Computed values

DFT-PBEsol gives Ga3PSb2 (space group I-4m2) a V/N of 25.5 A^3/atom.
PET-MAD-S 1.6 (machine-learned potential) predicts that YZrCu2Ga2 (space group P-6m2) has a V/N of 17.8 A^3/atom.
DFT-r2SCAN predicts that YMoPb (space group P4/nmm) has a V/N of 23.2 A^3/atom.
HISS gives Sc2AuIn intermetallic (space group P4/mmm) (at 0.5 GPa) a V/N of 20.9 A^3/atom.
mBEEF gives CdSbAs (space group P3m1) a V/N of 24.6 A^3/atom.
DFT-PBEsol gives Na2SnCl5F (space group Cm) a V/N of 23.6 A^3/atom.
vdW-DF2 predicts that VSe2 (space group R-3m) has a V/N of 23.7 A^3/atom.
DFT (LDA) predicts that WMoIrPt intermetallic (space group Pmmm) has a V/N of 14.6 A^3/atom.